{"formula": "trigonal CSi6V10", "sg": "P-31m, trigonal", "case": "substitutional W impurity at the vanadium site (W_V) (site 3 of 3), 1 in 20", "xc": "PBEsol", "electronic DOS in a window of about ±0.4 eV centered on the Fermi energy [states/eV per atom]": 0.695}
{"formula": "trigonal AlC2Ta2Zr3", "sg": "P3m1, trigonal", "xc": "r2SCAN", "a [Å]": 3.193, "cell parameter along the c axis [Å]": 15.03}